Zr4MoN5 (R-3m, No. 166) was studied in r²SCAN, where its electronic DOS in a window of about ±0.2 eV centered on the Fermi energy equals 0.451 states/eV per atom.

Li2CdSiS3Te (Cm) was studied in MVS, where its hole effective mass (harmonic mean over directions) equals 1.055 m_e.

Within r²SCAN, ordered HfSi0.5Ge1.5 (C2, No. 5) is found to have an electronic DOS in a window of about ±0.2 eV centered on the Fermi energy of 0.300 states/eV per atom.

Within MACE-MPA-0 (machine-learned potential), Sn2Si4C3Ge3 (Pmm2, No. 25) (+1% biaxial strain in the (010) plane) is found to have an E_strained − E_unstrained of 1.734 meV atom⁻¹ and a ⟨σ_∥⟩ (tension positive) of 1.573 GPa.

Pb7SnSe8 (Fm-3m) (+1% biaxial strain in the (001) plane) was studied in rSCAN, where its calculated energy band gap equals 0.24 eV.

HgIn4Sb4Se (R3m, No. 160) (-0.8% uniaxial strain along [11-20]) was studied in r²SCAN, where its E_strained − E_unstrained equals 0.367 meV atom⁻¹ and its uniaxial tensile stress (negative in compression) equals -0.437 GPa.

Within vdW-DF-C09, C10H22MnN4O16P4 (P-1, No. 2) (at 7.5 GPa) is found to have a highest spin magnetic moment among all atomic sites of 4.450 Bohr magnetons.

Within HSE06, InAt (Fm-3m) is found to have a CBM effective mass of 0.22 m_e.